First-principles data

| compound | system | functional | remark | result |
|---|---|---|---|---|
| N substituting for O near the interface of SiO2 on Si3N4 | interface 2, depth 5.2 Å into a-SiO2, 2 silicon neighbors | TASK | one site in one model; not converged with the cell's size; the same calculation in HSE06 missed its lab check | spacing of the (q/q−1) and (q+1/q) charge transition levels, U_eff = ε(q/q−1) − ε(q+1/q), at q = 0 1.98 eV |
| O_i near Al2O3/As-terminated In0.5Ga0.5As(001) | 3.1 Å into the In0.5Ga0.5As from interface 1, the upper As-terminated (001) face of In0.5Ga0.5As against Al2O3, bonded to 1 As + 1 Ga at charge 0, bonded to 1 Al + 1 Ga at charge -2 | TASK | one site in one model; not converged with the cell's size; its depth differs with its charge; the same calculation in HSE06 missed its lab check | spacing of the (q/q−1) and (q+1/q) charge transition levels, U_eff = ε(q/q−1) − ε(q+1/q), at q = -1 0.35 eV |